- Si-N bond breaking by OH⁻(aq) in SiCN modeled as a Si(NH2)3-NHCH3 cluster, associative attack at 1 molar etchant, with 3 more water molecules included explicitly: r2SCAN-D4/SMD//B3LYP-D4 (remark: this method missed its lab check; the change with temperature is unreliable; ωB97M-V's Si-N barriers are far below those from measured etch rates) log10 of the Eyring rate constant per bond (s⁻¹) at 80 °C and 1 M etchant 0.8
- aqueous cleavage of the Si-Si bond of SiH3-SiH3 (a cluster model of silicon) by water (helped by H3PO4), direct reaction in 1 M etchant without forming an adduct, 3 extra explicit solvent waters: PBE0-D3(BJ)/SMD//B3LYP-D4 (remark: this method missed its lab check; the change with temperature is unreliable) log10 of the Eyring rate constant per bond (s⁻¹) at 80 °C and 1 M etchant -9.1, log10 of the Eyring rate constant per bond (s⁻¹) at 160 °C and 1 M etchant -6.7
- cleavage of the Si–Si bond in the Si cluster model Si(OH)3-SiH3 by aqueous F⁻, associative attack at 1 molar etchant, with 2 more water molecules included explicitly: PBE0-D3(BJ)/SMD//B3LYP-D4 (remark: this method missed its lab check; the change with temperature is unreliable; B3LYP-D4 and ωB97M-V disagree, so the saddle may be misplaced) log10 of the Eyring rate constant per bond (s⁻¹) at 80 °C and 1 M etchant 5.4
- the aqueous cleavage of the Si-N bond of SiCl(OH)2-NHSiH3 (a cluster model of nitride with leftover Cl) by HF, 3 further explicit waters, etchant at 1 mol/L, associative path: LC-ωPBE-D3(BJ)/SMD//B3LYP-D4 (remark: this method missed its lab check; the change with temperature is unreliable; ωB97M-V's Si-N barriers are far below those from measured etch rates) log10 of the Eyring rate constant per bond (s⁻¹) at 80 °C and 1 M etchant 4.8
- scission of the Si-N bond of Si(NH2)F2-N(SiH3)2 (a Si3N4 model cluster) by OH⁻ in aqueous solution, associative attack at 1 molar etchant, with 3 more water molecules included explicitly: LC-ωPBE-D3(BJ)/SMD//B3LYP-D4 (remark: this method missed its lab check; the change with temperature is unreliable; ωB97M-V's Si-N barriers are far below those from measured etch rates) log10 of the Eyring rate constant per bond (s⁻¹) at 80 °C and 1 M etchant 3.4
- the aqueous cleavage of the Si-C bond of Si(NH2)3-CH2SiH3 (a cluster model of SiCN) by HF, 3 further explicit waters, etchant at 1 mol/L, associative path: r2SCAN-D4/SMD//B3LYP-D4 (remark: this method missed its lab check; the change with temperature is unreliable; probably overstates the barrier, as another protonated group would leave first) log10 of the Eyring rate constant per bond (s⁻¹) at 80 °C and 1 M etchant -5.1
- oxidative attack of H2O2 on the Si–Si bond of the SiGe model cluster Si(GeH3)(SiH3)(OH)-SiH3 in aqueous solution, with 3 extra water molecules treated explicitly, 1 mol L⁻¹ etchant, oxidation via a multistep mechanism: ωB97M-V/C-PCM//B3LYP-D4 (remark: this method missed its lab check; the change with temperature is unreliable) log10 of the Eyring rate constant per bond (s⁻¹) at 80 °C and 1 M etchant -5.7
- aqueous cleavage of the Si-C bond of Si(OH)3-CH2Cl (a cluster model of a low-k film, as made or after a plasma) by HF, associative attack at 1 molar etchant, with 3 more water molecules included explicitly: r2SCAN-D4/SMD//B3LYP-D4 (remark: this method missed its lab check; the change with temperature is unreliable) log10 of the Eyring rate constant per bond (s⁻¹) at 80 °C and 1 M etchant -8.4
- aqueous-phase scission of the silicon–germanium bond in SiH(OH)2-GeH3 (a molecular model for SiGe) by the F⁻ ion, associative attack at 1 molar etchant, with 3 more water molecules included explicitly: LC-ωPBE-D3(BJ)/SMD//B3LYP-D4 (remark: this method missed its lab check; the change with temperature is unreliable; ωB97M-V's barriers for Ge and SiGe are far above those from measured etch rates) log10 of the Eyring rate constant per bond (s⁻¹) at 80 °C and 1 M etchant 3.7
- aqueous cleavage of the Si-O bond of Si(OH)3-OH by OH⁻, associative attack at 1 molar etchant, with 3 more water molecules included explicitly: ωB97M-V/C-PCM//B3LYP-D4 (remark: this method missed its lab check; the change with temperature is unreliable) log10 of the Eyring rate constant per bond (s⁻¹) at 80 °C and 1 M etchant 5.6
- wet-etch step in which HF in water breaks the Si-C bond of the SiC or SiCO model cluster Si(OH)3-CH2SiH3, no further explicit waters, etchant at 1 mol/L, associative path: r2SCAN-D4/SMD//B3LYP-D4 (remark: this method missed its lab check; the change with temperature is unreliable) log10 of the Eyring rate constant per bond (s⁻¹) at 80 °C and 1 M etchant -8.8
- reaction of SiF3–OSi(OH)3 (model compound for SiO2) with HF and the H3O⁺ ion that cleaves the Si–O linkage in water, 3 more waters included explicitly, 1 mol dm⁻³ etchant with its components already associated, proceeds associatively: PBE0-D3(BJ)/SMD//B3LYP-D4 (remark: this method missed its lab check; the change with temperature is unreliable) log10 of the reaction rate per bond in 1/s from the Eyring equation at 80 °C with the preassociated etchant complex at 1 M 4.1